Simulation summary

Ba<sub>2</sub>InTeS<sub>5</sub> in Cmc2<sub>1</sub>, no. 36 by r2SCAN+rVV10 → Ba 5d PDOS at E<sub>F</sub> (states/eV/Ba atom) 0.021, In 5s PDOS at E<sub>F</sub> (states/eV/In atom) 0.001, In 5p PDOS at E<sub>F</sub> (states/eV/In atom) 0.004, Te 5s PDOS at E<sub>F</sub> (states/eV/Te atom) 0.003, Te 5p PDOS at E<sub>F</sub> (states/eV/Te atom) 0.29, S 3p PDOS at E<sub>F</sub> (states/eV/S atom) 0.041
AcNiZn<sub>2</sub> in Cmcm, no. 63 by r²SCAN → Ac 6d PDOS at E<sub>F</sub> (states/eV/Ac atom) 0.64, Ac 5f PDOS at E<sub>F</sub> (states/eV/Ac atom) 0.17, Ni 3d PDOS at E<sub>F</sub> (states/eV/Ni atom) 0.38, Zn 3d PDOS at E<sub>F</sub> (states/eV/Zn atom) 0.010
Sr<sub>6</sub>Au<sub>5</sub>Bi in Cmmm, no. 65 by r²SCAN → Sr 4d PDOS at E<sub>F</sub> (states/eV/Sr atom) 0.67, Au 5d PDOS at E<sub>F</sub> (states/eV/Au atom) 0.038, Bi 6s PDOS at E<sub>F</sub> (states/eV/Bi atom) 0.025, Bi 6p PDOS at E<sub>F</sub> (states/eV/Bi atom) 0.25
Tl<sub>4</sub>SnSe<sub>3</sub> in I4/mcm, no. 140 by r2SCAN+rVV10 → Tl 6s PDOS at E<sub>F</sub> (states/eV/Tl atom) 0.003, Tl 6p PDOS at E<sub>F</sub> (states/eV/Tl atom) 0.001, Sn 5s PDOS at E<sub>F</sub> (states/eV/Sn atom) 0.00, Sn 5p PDOS at E<sub>F</sub> (states/eV/Sn atom) 0.003, Se 4p PDOS at E<sub>F</sub> (states/eV/Se atom) 0.005
Sc<sub>5</sub>PdAg<sub>4</sub> in P4/mmm, no. 123 by r²SCAN → Sc 3d PDOS at E<sub>F</sub> (states/eV/Sc atom) 0.85, Pd 4d PDOS at E<sub>F</sub> (states/eV/Pd atom) 0.17, Ag 4d PDOS at E<sub>F</sub> (states/eV/Ag atom) 0.063
LaRhIn in C2/m, no. 12 by r²SCAN → La 5d PDOS at E<sub>F</sub> (states/eV/La atom) 0.42, La 4f PDOS at E<sub>F</sub> (states/eV/La atom) 0.071, Rh 4d PDOS at E<sub>F</sub> (states/eV/Rh atom) 0.41, In 5s PDOS at E<sub>F</sub> (states/eV/In atom) 0.035, In 5p PDOS at E<sub>F</sub> (states/eV/In atom) 0.52
Ca3Au4Ga4 in Immm by r²SCAN → Ca 3d PDOS at E<sub>F</sub> (states/eV/Ca atom) 0.37, Au 5d PDOS at E<sub>F</sub> (states/eV/Au atom) 0.096, Ga 4s PDOS at E<sub>F</sub> (states/eV/Ga atom) 0.042, Ga 4p PDOS at E<sub>F</sub> (states/eV/Ga atom) 0.60
Sc2Cu2Sn in P4/mbm by r²SCAN → Sc 3d PDOS at E<sub>F</sub> (states/eV/Sc atom) 0.61, Cu 3d PDOS at E<sub>F</sub> (states/eV/Cu atom) 0.066, Sn 5s PDOS at E<sub>F</sub> (states/eV/Sn atom) 0.016, Sn 5p PDOS at E<sub>F</sub> (states/eV/Sn atom) 0.24
ZnSc6S4 in Cmcm by r²SCAN → Zn 3d PDOS at E<sub>F</sub> (states/eV/Zn atom) 0.020, Sc 3d PDOS at E<sub>F</sub> (states/eV/Sc atom) 0.93, S 3p PDOS at E<sub>F</sub> (states/eV/S atom) 0.053
RhSi<sub>2</sub> in Cmce, no. 64 by r²SCAN → Rh 4d PDOS at E<sub>F</sub> (states/eV/Rh atom) 0.20, Si 3p PDOS at E<sub>F</sub> (states/eV/Si atom) 0.13
Sr<sub>3</sub>Zn<sub>3</sub>Al<sub>8</sub> in Immm, no. 71 by r²SCAN → Sr 4d PDOS at E<sub>F</sub> (states/eV/Sr atom) 0.55, Zn 3d PDOS at E<sub>F</sub> (states/eV/Zn atom) 0.013, Al 3p PDOS at E<sub>F</sub> (states/eV/Al atom) 0.27
Ca<sub>2</sub>MgPd<sub>2</sub> in C2/c, no. 15 by r²SCAN → Ca 3d PDOS at E<sub>F</sub> (states/eV/Ca atom) 0.35, Pd 4d PDOS at E<sub>F</sub> (states/eV/Pd atom) 0.10